Computed values

When a neutral Ta vacancy (6-fold site) in MgTiTa2O8 (C2, No. 5) (24-atom simulation cell, with respect to the elemental phases) is calculated with r2SCAN+D3(BJ) (remark: doubtful: it includes the strain energy of another functional's geometry), the formation enthalpy is 17.09 eV.
When the NiGeP3(010) surface (Cc, No. 9) (t_film = 10.6 Å) is calculated with PBEsol, the E_surf is 0.89 J/m^2.
We ran MS0 on the Ti3MoAl2(10-10) surface (P-3m1, No. 164) (t_film = 15.4 Å) and found that its work function is 3.93 eV.
We ran rev-vdW-DF2 on a neutral Te vacancy (site 1 of 3) in Hf5Se7Te3 (P3m1, No. 156) (calculated in a cell of 45 atoms) and found that its density of electronic states g(E) within roughly 0.4 eV on either side of the Fermi level is 0.303 states/eV per atom.